formula, space group, case, functional, calculated direct band gap [eV]
monoclinic TlLiCa₃O₄, Cm, -, DFT-LDA, 2.445
trigonal ordered Hg₀.₁₂₅Zn₀.₈₇₅S, P3m1, -, RS-DDH, 2.260
I-copper tungsten sulfide, -, -, r2SCAN+rVV10, 1.946
cubic Cs₂RbAlF₆, Fm3̄m, -, DFT-LDA, 6.548
orthorhombic Cu₃TaS₂Te₂, Cmm2, "+3% uniaxial strain along [010], other dimensions held", DFT-LDA, 1.748
rhombohedral elemental chlorine, R3̄m, -, B3LYP, 3.867
hexagonal YHBr₂, P6₃/mmc, +2.4% biaxial strain in the (0001) plane, B3PW91, 4.836
YHf2TaO8, I-4m2, on the lattice of YGe2TaO8, DFT (PBEsol), 3.442